compound	space group	functional	average electron effective mass [m_e]
BaBi2US6	No. 148	r2SCAN+rVV10	14.00
BaZrTeO6	No. 163	r²SCAN	0.82
BaZrF6	R-3	r²SCAN	5.30
Sr2MnCl6	No. 14	r2SCAN+U+rVV10	4.50
CrV2O6	No. 7	r2SCAN+U	3.50
W2MoTe6	No. 187	r2SCAN+rVV10	0.71
Cs2LuF5	C2/m	r²SCAN	0.48
LiZr2(AsO4)3	R-3c	r²SCAN	2.00
NaLiSnAs2	No. 12	r2SCAN+rVV10	0.09
Na2UW2O10	No. 2	r²SCAN	19.00
K2TcBr2F4	No. 12	r²SCAN	25.00
MgGeSb2	No. 122	r2SCAN+rVV10	0.26
Ba8PN3Br4	No. 166	r2SCAN+rVV10	0.60
K3Mn2GeCl9	No. 164	r2SCAN+U+rVV10	0.65
Rb3PbNi2F9	No. 164	r2SCAN+U	3.80
K2MnZr2Se6	No. 12	r2SCAN+rVV10	1.00
InAlN2	Pmc21	r²SCAN	0.21
VCl2F	C2/m	r2SCAN+U+rVV10	8.60
CsAmI3	No. 63	r2SCAN+rVV10	0.50
Ba4CePd3O12	No. 12	r²SCAN	10.00
C12H8Cl2N4Ni	Fdd2	r2SCAN+rVV10	3.70
Tl2AgScCl6	R-3	r2SCAN+rVV10	3.10
Nb3O7F	Pnma	r²SCAN	0.85
MgTa2O6	No. 60	r²SCAN	2.50